Simulation summary

- gaseous Zn(OiPr)2, name: diisopropoxozinc: G0W0@ωB97X-D3(BJ)//ωB97X-D3(BJ) (remark: not checked against measurements) ionization energy of occupied level 2, counted from the highest, degenerate levels grouped 10.2 eV, ionization energy of occupied level 3, counted from the highest, degenerate levels grouped 10.6 eV, ionization energy of occupied level 4, counted from the highest, degenerate levels grouped 12.8 eV, ionization energy of occupied level 5, counted from the highest, degenerate levels grouped 12.8 eV, ionization energy of occupied level 6, counted from the highest, degenerate levels grouped 13.5 eV, ionization energy of occupied level 7, counted from the highest, degenerate levels grouped 13.5 eV